DFT (PBEsol) run on PtV7 (Im-3m, #229), Fe_Pt center, site fraction 1/4 finished: substitution energy = 0.7 eV